Computed values

| Compound | Space group | Functional | Remark | Energy of formation [eV per atom] |
|---|---|---|---|---|
| CuIr₂Ti | I4/mmm | HSE06 hybrid DFT | doubtful: it includes the strain energy of another functional's geometry | -0.53 |
| SnSr₆S₈ | Fm3̄m | HSE06 hybrid DFT | doubtful: it includes the strain energy of another functional's geometry | -1.92 |
| LaNi2Ga | P63/mmc | r2SCAN meta-GGA | - | -0.51 |
| Zn₄CdS₅ | R3m | r²SCAN+D3(BJ) | doubtful: it includes the strain energy of another functional's geometry | -0.97 |
| ZrTeHI | R3m | r²SCAN+D3(BJ) | - | -1.06 |
| TaVWRu | P4mm | MACE-MPA-0 (machine-learned potential) | - | -0.24 |
| W₃Ta₂Zr | P4/mmm | MS1 | - | 0.03 |
| Al₂PdPt | Fm3̄m | r2SCAN meta-GGA | - | -0.98 |
| In2Al3GaP6 | P1 | SCAN+rVV10 | - | -0.55 |
| Ba₄PC | P2/m | MACE-MPA-0 (machine-learned potential) | - | -0.12 |
| Zn₃Pt₃Zr₂Hf | Amm2 | HSE06 hybrid DFT | - | -0.93 |
| MgHgSeTe | R3m | PET-OMAD-S (machine-learned potential) | - | -0.60 |
| BSi₂Sb | I4̄2d | optB88-vdW | doubtful: it includes the strain energy of another functional's geometry | 0.15 |
| AuAlBa₂ | Amm2 | MACE-MPA-0 (machine-learned potential) | - | -0.42 |
| AuAgCo₂Ca₂Ge₄ | C222 | HSE06 hybrid DFT | not the ground state; doubtful | -0.40 |
| InPt₂Mg | I4/mmm | MACE-MPA-0 (machine-learned potential) | - | -0.68 |
| Hf₃CP₂ | Immm | DFT (PBEsol) | - | -1.12 |
| HgMgSiGeP₄ | I4̄ | HSE06 hybrid DFT | - | -0.27 |
| SnCdPbTe₃ | P3m1 | WC | doubtful: it includes the strain energy of another functional's geometry | -0.30 |
| ZnSnO3 | Pnma | MACE-MPA-0 (machine-learned potential) | - | -1.64 |
| BeCdHgSe3 | P3m1 | DFT (PBEsol) | - | -0.42 |
| SrCaSn3O8 | Cm | HSE06 hybrid DFT | - | -2.15 |
| Hf₂CN | Pmmn | HSE06 hybrid DFT | doubtful: it includes the strain energy of another functional's geometry | -1.50 |
| chalcopyrite SnZnSb₂ | - | LAK | doubtful: it includes the strain energy of another functional's geometry | -0.14 |